| formula | space group | system | method | result |
|---|---|---|---|---|
| indium gallium zinc oxide (InGaZnO4) | P2/m | (Al(Ga) + N(O)) complex, Ga/Zn row ordering, +2 charge state, spin-1/2, at the oxygen site with 2 Ga and 2 Zn neighbors at 1.99 Å on average, near-Cs symmetry | HSE06 | total spin population on the Al atoms 0.00 electrons; total spin population on the Ga atoms 0.00 electrons; total spin population on the In atoms 0.00 electrons; total spin population on the N atoms 0.52 electrons; total spin population on the O atoms 0.41 electrons; total spin population on the Zn atoms 0.07 electrons |
| low quartz (silicon dioxide) | - | (Mg(Si) + Va(O)) complex, charge -1, spin 1/2, about C1 symmetry, nucleus: O with 1 Si at 1.56 Å and 1 Mg at 1.84 Å, 3.38 Å from the atom with the most spin | DD-PBE0 on HSE06 geometries | isotropic ¹⁷O HFCC -13.6 MHz; anisotropic ¹⁷O hyperfine coupling constant b (A∥ = a + 2b) -2.73 MHz; electric quadrupole interaction constant eQV_zz/h of O-17 -2.66 MHz; atomic spin population (Voronoi partitioning) 0.019 electrons |